{"formula": "olivine LiMgAsO₄", "xc": "r2SCAN+U", "calculated direct band gap [eV]": 4.57}
{"formula": "calcium scandium oxide Ca₂Sc₂O₅", "sg": "#63", "xc": "DFT-HSE06", "calculated direct band gap [eV]": 5.08}
{"formula": "calcium cadmium sulfide CaCd₃S₄", "sg": "#31", "xc": "DFT-HSE06", "calculated direct band gap [eV]": 2.82, "calculated band gap including spin-orbit coupling [eV]": 2.81}
{"formula": "BeInAlSiN4", "sg": "Pc", "xc": "DFT-HSE06", "calculated direct band gap [eV]": 4.48}
{"formula": "ZnIn₄As₄Te", "sg": "#82", "xc": "DFT-HSE06", "calculated direct band gap [eV]": 0.64}
{"formula": "cadmium indium tin oxide Cd₃In₂Sn₃O₁₂", "sg": "#11", "xc": "DFT-HSE06", "calculated direct band gap [eV]": 2.32}
{"formula": "potassium zinc palladium sulfide K₄ZnPdS₄", "sg": "#49", "xc": "DFT-HSE06", "calculated direct band gap [eV]": 2.48, "calculated band gap including spin-orbit coupling [eV]": 2.29}
{"formula": "magnesium indium selenide MgIn₂Se₄", "sg": "#82", "xc": "DFT-HSE06", "calculated direct band gap [eV]": 2.30, "calculated band gap including spin-orbit coupling [eV]": 2.17}